Simulation summary

At the PBE0-D3(BJ)/SMD//B3LYP-D4 level, Si(SiH3)3-F + OH⁻ (Si-F cleavage in water, cluster model of halogen-etched Si) (1 further explicit water, etchant at 1 mol/L, associative path) (remark: this method missed its lab check; the change with temperature is unreliable; rough, as its top isn't a saddle; with so few waters the separated reactants lie too high, so the etchant seems too reactive) shows a log10 of the Eyring rate per bond in s⁻¹ (80 °C, 1 mol/L of etchant) of 6.8.

At the r2SCAN-D4/SMD//B3LYP-D4 level, the aqueous cleavage of the Si-O bond of Si(OSiH3)2(SiH3)-OSiH3 (a cluster model of silicon's native oxide) by HF (associative attack at 1 molar etchant, with 3 more water molecules included explicitly) (remark: this method missed its lab check; the change with temperature is unreliable) shows a log10 of the Eyring rate per bond in s⁻¹ (80 °C, 1 mol/L of etchant) of 3.7.